DFT results

crystal  space group  case  method  remark  total spin moment per cell [μ_B]  highest spin moment of any atom [μ_B]
SrTiO₃  P4/mmm, no. 123  N at the O position (NO) (site 2 of 2), 5.56% N doping, +1% biaxial strain in the (001) plane  PBE  -  1  0.433
Hf3ZrO8  Amm2  neutral Hf vacancy (site 1 of 2), 24-atom cell  r2SCAN  -  4  0.677
CuAlSnO₄  Imma, no. 74  neutral Sn antisite on the Cu site (SnCu), 28-atom supercell  PBE  -  0.000  0.000
AlF3  Cmcm  neutral F vacancy (site 2 of 4), 24-atom cell  PBE  -  1  0.097
TiBr₃  -  Pb at the Ti position (PbTi) in a sheet, 1 of 8 replaced  revPBE  -  6  0.737
Mg₅ZnO₆  C2/m, no. 12  Au at the Mg position (AuMg) (site 3 of 3), 6.67% Au doping  PBEsol  -  1  0.455
As₂Te₃  -  S at the As position (SAs) (3-fold site) in a sheet, 12.5% S doping  AM05  doubtful  0.292  0.090
SrPbTi₂O₆  Pmm2, no. 25  neutral missing O atom (VO) (site 1 of 4), 30-atom supercell  PBE  doubtful  0.144  0.020
GaS  -  neutral S antisite on the Ga site (SGa) in a sheet, 36-atom supercell  PBE+D3  -  1  0.454
GeSiO4  Cmmm  neutral Si vacancy, 48-atom cell  PBEsol  doubtful: the moment doesn't fit the electron count, so bands are partly filled on this k-mesh  3.324  0.393
ordered Sc₀.₅Al₀.₅N  R3m, no. 160  C at the N position (CN) (next to 3 Al and 1 Sc), 1 of 14 replaced  LDA  -  1  0.443
rhombohedral graphite (C)  R3̄m, no. 166  neutral monovacancy (VC), biaxial ε_∥ = -0.75% on (0001), 32 atoms/cell  vdW-DF  doubtful: the moment doesn't fit the electron count, so bands are partly filled on this k-mesh  0.837  0.210
marcasite-type RuSb₂  -  Fe at the Ru position (FeRu), 12.5% Fe doping, -2.4% biaxial strain in the (001) plane  PBEsol  -  0.074  0.121
HfZrSi2O8  Cm  V substituting for Si (site 2 of 2), 25% V  PBEsol  -  1  0.662
TiCl₃  -  Hg at the Ti position (HgTi) in a sheet, 1 of 8 replaced  PBE  -  6  0.744
Zr₃GeO₈  I4̄2m, no. 121  neutral missing Zr atom (VZr) (4-fold site), 24-atom supercell  PBEsol  -  4  0.411